DFT results

CuRh3 in P4/mmm
functional: PBEsol
Debye temperature Θ_D from the average sound velocity: 465.0 K

Al2CuMgPt2Zr3 in No. 38
functional: HSE06
mean density of states in a window of roughly ±0.2 eV centred on E_F: 0.258 states/eV per atom

MgSn in P-6m2, on the lattice of InSn
functional: PBEsol+SOC
mean density of states in a window of roughly ±0.2 eV centred on E_F: 0.501 states/eV per atom

BiLaO2Te in No. 107, same cell size and shape as LaYO2Te
functional: r2SCAN
remark: without LO-TO splitting
highest-frequency Γ mode without LO–TO splitting: 421 cm^-1

AlGaLu2N4 in No. 12, same cell size and shape as Sc2AlGaN4
functional: LDA
calculated E_g (direct): 1.264 eV

Ge2La2Se in No. 166
functional: PBEsol
bulk modulus K: 71 GPa

Mo4TaW3 in No. 47, biaxially strained by -1.5% in the (100) plane
functional: r2SCAN
lowest zone-center optical phonon frequency (negative if imaginary): 101.4 cm^-1

AlGaNP in No. 156
functional: SevenNet-l3i5 (machine-learned potential)
remark: without LO-TO splitting
highest-frequency Γ mode without LO–TO splitting: 661 cm^-1

cubic perovskite BaMoO3 in No. 221, biaxially strained by +2.4% in the (001) plane
functional: PBEsol
remark: without LO-TO splitting
highest-frequency Γ mode without LO–TO splitting: 596 cm^-1

B4Ba2CoIr2Rh in No. 21
functional: HSE06
average volume per atom: 17.0 Å3/atom

γ′-GaSe
functional: rev-vdW-DF2
E_f: -0.56 eV per atom
lab value: GaSe (phase not stated): formation enthalpy -146.4 kJ/mol (298 K)

Al5Ga2P4Sb3 in No. 160, biaxially strained by +1.5% in the (11-20) plane
functional: SevenNet-l3i5 (machine-learned potential)
average volume per atom: 24.9 Å3/atom

Ga2S2Te in No. 109, biaxially strained by -0.75% in the (110) plane
functional: r2SCAN
lowest zone-center optical phonon frequency (negative if imaginary): 53.36 cm^-1
relative permittivity ε_r (electronic contribution, averaged over directions): 5.894
zero-frequency electronic refractive index (directional average): 2.428

PtAgCu in P3m1
functional: EAM (force field)
G_VRH: 50.65 GPa
isotropic Young's modulus in the Voigt–Reuss–Hill (VRH) scheme: 136.3 GPa
elastic stiffness constant C11: 256.1 GPa
elastic stiffness constant C12: 131.8 GPa
elastic stiffness constant C13: 88.06 GPa
elastic stiffness constant C33: 213.5 GPa

Ag2CdSiTe4 in No. 121
functional: r2SCAN
average volume per atom: 31.5 Å3/atom

AsNbS in No. 71, under uniaxial strain of -1.5% in the [001] direction
functional: HSE06
average volume per atom: 17.3 Å3/atom